## Al2O3 (amorphous, 7.2 surface OH per nm²), Al atom (bonded to 3 C, and to O of the surface) of intact adsorbed AlMe3, areal coverage of 0.90 per square nanometer
HSE06 ΔSCF on r2SCAN+rVV10 geometries results
remark: its lab check passed, but had no case like this; one small patch, and a learned potential made the glass; the surface is metastable, as it has a lower form; at best metastable, as a reacted form is lower; a bond of the surface opens
binding energy offset of the aluminum 2p3/2 photoemission peak from the substrate's own peak: -2.24 eV